[r2SCAN+rVV10] PbHgO2 (space group R-3m), (0001) surface, against: Si (remark: a learned potential puts a cut that couldn't be used 0.32 J/m² lower; the crystal distorts in a learned potential): semilocal IP = 4.19 eV, depth of the conduction band minimum below the vacuum level in semilocal DFT = 2.88 eV
[r²SCAN] MgGa2GeN4 (space group I-42m), (110) surface (remark: from the mean of two faces 0.9 eV apart): semilocal IP = 6.02 eV, depth of the conduction band minimum below the vacuum level in semilocal DFT = 3.43 eV